Formula; System; Method; Remark; Result
adlayer of CH2CHCH2 on the Al-terminated (10-11) surface of Ni2Al3; 1.21 nm² cell; rev-vdW-DF2; not checked against measurements; "ΔEf per adsorbate at 0.8 nm^-2 vs. CH4(g) and H2(g), mean 1.60 eV; ΔEf per adsorbate at 1.7 nm^-2 vs. CH4(g) and H2(g), mean 1.71 eV; ΔEf per adsorbate at 2.5 nm^-2 vs. CH4(g) and H2(g), mean 1.79 eV; ΔEf per adsorbate at 3.3 nm^-2 vs. CH4(g) and H2(g), mean 1.99 eV; ΔEf per adsorbate at 4.1 nm^-2 vs. CH4(g) and H2(g), mean 2.20 eV; ΔEf per adsorbate at 5.0 nm^-2 vs. CH4(g) and H2(g), mean 2.38 eV"
O adatom layer on RuAl(110) terminated by both Al and Ru atoms; 1.01 nm² cell; RPBE//rev-vdW-DF2; "not checked against measurements; the surface itself rearranges; lies above a mixture of thinner and denser layers in rev-vdW-DF2; may be far too high, as forms that rebuild the surface were set aside"; mean formation energy per adsorbate at 13.8 per nm², against O2(g) -2.40 eV
adsorbed RhCp on the Rh(100) surface; 1.82 nm² cell; RPBE//rev-vdW-DF2; not checked against measurements; average formation energy per adsorbate with respect to solid Rh, CH4 gas and H2 gas, 5.5 adsorbates/nm² 7.49 eV
an adlayer of IrCp on Ir(100); 1.86 nm² cell; optB88-vdW//rev-vdW-DF2; not checked against measurements; "average formation energy per adsorbate with respect to solid Ir, CH4 gas and H2 gas, 0.5 adsorbates/nm² 3.84 eV; average formation energy per adsorbate with respect to solid Ir, CH4 gas and H2 gas, 1.1 adsorbates/nm² 3.90 eV; average formation energy per adsorbate with respect to solid Ir, CH4 gas and H2 gas, 1.6 adsorbates/nm² 3.95 eV; average formation energy per adsorbate with respect to solid Ir, CH4 gas and H2 gas, 2.1 adsorbates/nm² 3.97 eV; average formation energy per adsorbate with respect to solid Ir, CH4 gas and H2 gas, 2.7 adsorbates/nm² 4.02 eV; average formation energy per adsorbate with respect to solid Ir, CH4 gas and H2 gas, 3.2 adsorbates/nm² 4.28 eV"
adlayer of acac on Al/Cu-terminated θ-CuAl2(101); 1.41 nm² cell, acac: acetylacetonate; optB88-vdW//rev-vdW-DF2; not checked against measurements; "average formation energy per adsorbate at a coverage of 0.7 nm⁻², relative to gas-phase CH4, H2O and H2 3.08 eV; average formation energy per adsorbate at a coverage of 1.4 nm⁻², relative to gas-phase CH4, H2O and H2 3.08 eV; average formation energy per adsorbate at a coverage of 2.1 nm⁻², relative to gas-phase CH4, H2O and H2 3.17 eV; average formation energy per adsorbate at a coverage of 2.8 nm⁻², relative to gas-phase CH4, H2O and H2 3.28 eV; average formation energy per adsorbate at a coverage of 3.6 nm⁻², relative to gas-phase CH4, H2O and H2 3.35 eV"
an adlayer of NH2 on Si/Ti-terminated Ti5Si3(0001); 1.44 nm² cell; rev-vdW-DF2; "not checked against measurements; the surface itself rearranges; at best metastable in rev-vdW-DF2; the program warned about an electronic state"; ΔEf per adsorbate at 13.9 nm^-2 vs. NH3(g) and H2(g), mean -0.31 eV
adlayer of MeCp on Al-terminated D023-ZrAl3(110); 1.47 nm² cell; optB88-vdW//rev-vdW-DF2; not checked against measurements; "ΔEf per adsorbate at 0.7 nm^-2 vs. CH4(g) and H2(g), mean 5.22 eV; ΔEf per adsorbate at 1.4 nm^-2 vs. CH4(g) and H2(g), mean 5.21 eV; ΔEf per adsorbate at 2.0 nm^-2 vs. CH4(g) and H2(g), mean 5.21 eV; ΔEf per adsorbate at 2.7 nm^-2 vs. CH4(g) and H2(g), mean 5.32 eV; ΔEf per adsorbate at 4.1 nm^-2 vs. CH4(g) and H2(g), mean 5.61 eV; ΔEf per adsorbate at 4.8 nm^-2 vs. CH4(g) and H2(g), mean 6.05 eV"
adlayer of Cp on Al/Cu-terminated η2-CuAl(001) (axes b < c < a); 1.48 nm² cell; rev-vdW-DF2; not checked against measurements; "ΔEf per adsorbate at 0.7 nm^-2 vs. CH4(g) and H2(g), mean 4.79 eV; ΔEf per adsorbate at 1.4 nm^-2 vs. CH4(g) and H2(g), mean 4.86 eV; ΔEf per adsorbate at 2.0 nm^-2 vs. CH4(g) and H2(g), mean 4.88 eV; ΔEf per adsorbate at 2.7 nm^-2 vs. CH4(g) and H2(g), mean 4.91 eV; ΔEf per adsorbate at 3.4 nm^-2 vs. CH4(g) and H2(g), mean 5.17 eV; ΔEf per adsorbate at 4.1 nm^-2 vs. CH4(g) and H2(g), mean 5.31 eV"
adlayer of NiCp on Al-terminated NiAl(100); 1.49 nm² cell; optB88-vdW//rev-vdW-DF2; "not checked against measurements; a forced packing, past saturation"; average formation energy per adsorbate with respect to solid Ni, CH4 gas and H2 gas, 5.4 adsorbates/nm² 5.06 eV